First-principles data

With rSCAN, we obtain for CeFeGe3 (I4mm, No. 107) (uniaxial strain ε = -1% along [001]) a mean atomic volume of 17.8 Å3/atom.
Calculations on MgYScPt2 (I-4m2, No. 119) (under biaxial strain of +1% in the (001) plane) with HSE06 yield a mean atomic volume of 21.1 Å3/atom.